Computed values

At the r2SCAN meta-GGA level, the (01-12) surface of Fe6CoSi in R-3m shows a surface energy γ of 2.56 J m-2.
At the r2SCAN meta-GGA level, cubic ZrOS(110) surface shows a surface energy γ of 0.95 J m-2.
At the r²SCAN+rVV10 level, the (02-1) surface of Te2Se3Br in P-1 shows a surface energy γ of 0.23 J m-2.
According to r²SCAN+rVV10, HfCaS3(010) surface in Pnma, #62 has a surface energy γ of 0.84 J m-2.
According to r2SCAN meta-GGA, MAX-phase GaV2C(20-21) surface has a surface energy γ of 2.24 J m-2.
At the r2SCAN meta-GGA level, X1-Lu2SiO5(100) surface shows a surface energy γ of 0.78 J m-2.
At the r²SCAN+rVV10 level, the (100) surface of SnSiO3 in P2/c (remark: perhaps lowered by a distortion) shows a surface energy γ of 0.73 J m-2.
According to r2SCAN meta-GGA, Hf4O(111) surface in Cmce, #64 has a surface energy γ of 2.23 J m-2.
At the r2SCAN meta-GGA level, ordered RaHf0.75Ti0.25O3(100) surface in P4/mmm, #123 shows a surface energy γ of 1.12 J m-2.
According to r2SCAN meta-GGA, cation-ordered orthorhombic TiZnN2(100) surface has a surface energy γ of 1.73 J m-2.
According to r²SCAN+U+rVV10, the (11-21) surface of CsBiMnCl6 in P312 has a surface energy γ of 0.27 J m-2.
According to r2SCAN meta-GGA, Mo2Ba3O7(001) surface in I4/mmm, #139 has a surface energy γ of 0.47 J m-2.